DFT results

RbK3As2O5 [Cm]
functional: r2SCAN
EFG Vzz (Rb): 7.99 ×10²¹ V/m²
(Vxx − Vyy)/Vzz at the Rb site: 0.06
magnitude of CQ(Rb): 25.8 MHz
highest ν_NQR(Rb): 12.9 MHz

ZnNiMoO(PO4)2 [Pnma]
functional: r2SCAN+U
formation energy from the elements: -2.09 eV atom⁻¹

Ti2TaZn [P4/mmm]
functional: r2SCAN
volume: 16.2 Å³/atom

Sr-Ir-Ga compound SrIr2Ga9 [P6/mmm]
functional: r2SCAN
unscreened plasma energy of the conduction electrons: 3.19 eV
minimum Drude plasma frequency over polarization directions: 3.00 eV
lowest bulk plasmon energy: 14.58 eV
percentage of solar radiation absorbed by an opaque slab: 45 %
T_vis of a 10 nm film: 13 %
spectral extent of optical hyperbolicity: 0.00 eV